Simulation summary

According to HSE06 hybrid DFT, BaAg2 (Imma) (on the lattice of BaZn2) has a bulk modulus K of 44 GPa.